First-principles data

- PbRb₂P₄O₁₂ in I-4: r²SCAN electron density of states mass 2.9 m_e, effective density of conduction states at 300 K 1.2e+20 per cm³, distance to the next conduction band 0.31 eV, hole mass 1.8 m_e, hole density of states mass 1.7 m_e, effective density of valence states at 300 K 5.4e+19 per cm³
- TlC₆OF₅ in P-1: r2SCAN+rVV10 mean Bader basin volume (Tl) 31.3 Å³, mean Bader basin volume (C) 7.7 Å³, mean Bader basin volume (O) 14.1 Å³, mean Bader basin volume (F) 14.6 Å³
- Y4CoIn3 in P4/mmm: r²SCAN (remark: metallic, and in good metals electrons carry most of the heat) bulk over shear modulus 1.82, longitudinal sound speed 4.22 km/s, transverse sound speed 2.38 km/s, mean sound speed 2.64 km/s, Debye temperature 270 K, minimum lattice thermal conductivity 0.59 W/(m K)
- Pt₇Sc₃Si₄ in C2/m: r²SCAN interband ε2 (0.5 eV) 43, interband ε2 (0.75 eV) 42, interband ε2 (1 eV) 32, interband ε2 (1.25 eV) 26, interband ε2 (1.5 eV) 21, interband ε2 (2 eV) 19